Crystal & System & Functional & Remark & log10(R_W(110)/R_Si$_{3}$N$_{4}$) for uptake at 150 °C & log10(R_W(110)/R_Si$_{3}$N$_{4}$) for uptake at 250 °C & log10(R_W(110)/R_Si$_{3}$N$_{4}$) for uptake at 350 °C \\
\hline
adsorbate-free W(110) against non-crystalline Si$_{3}$N$_{4}$ with 4.3 NH$_{2}$ and 4.3 NH per square nanometre & initial uptake of tetrakis(ethylmethylamido)hafnium after the inhibitor acetylacetone (enol) (100 Pa; a layer with a one-molecule gap in each cell wherever it stays), at 10 Pa precursor & transition-state theory on optB88-vdW//r2SCAN+rVV10 (no better than guessing on published processes) & r2SCAN+rVV10 missed its lab check on sticking probabilities; first steps on ideal surfaces, not a film's selectivity; one patch of a glass that a learned potential made; the slab has a lower form; this approach missed its lab check on selectivity; uptake on W(110) is rough & 20.2 & 15.8 & 12.8 \\